Computed values

Q: What does r2SCAN+rVV10 give for MoSn2Te6 (C2/m)?
A: The DOS near E_F (about ±0.2 eV) is 0.579 states/eV per atom.